- NiVO4 in Imma, Ti substituting for V, 1 in 6: DFT (PBEsol) (remark: doubtful: the cell isn't fully relaxed) substitution energy -1.17 eV
- In3Se2S2 in R3m, N substituting for S (site 1 of 2), 1 in 8: r2SCAN meta-GGA substitution energy 1.36 eV
- TlTe in C2/c, Zn_{Tl} center, 1 out of 16: PET-OMat-S (machine-learned potential) substitution energy 0.14 eV
- SrBa2Sb2 in P-3m1, Bi_{Sb} center, 1 out of 12: BEEF-vdW (remark: doubtful: it includes the strain energy of another functional's geometry) substitution energy 0.33 eV